First-principles data

substitutional La on the Ni site at the NiGe(101)/Ge(111) interface, 1.79×10¹⁴ per cm² | HSE (remark: another sort of site lies lower; a lone dopant may differ; an idealized interface; the same calculation in r2SCAN failed its lab check) | energy relative to the main interface site (as an interstitial, in the interface) -0.34 eV | energy relative to the main interface site (in place of Ni, in the second atomic layer of NiGe) 0.00 eV | energy relative to the main interface site (in place of Ni, in the interior of NiGe) 3.41 eV
substitutional Ni on the Ti site at the TiSi(111)/Si(001) interface, 1.12×10¹⁴ per cm² | HSE (remark: another sort of site lies lower; an idealized interface; the same calculation in r2SCAN failed its lab check) | energy relative to the main interface site (in place of Si, in the first atomic layer of Si) -0.66 eV | energy relative to the main interface site (in place of Ti, in the second atomic layer of TiSi) 0.00 eV | energy relative to the main interface site (in place of Ti, in the interior of TiSi) 1.01 eV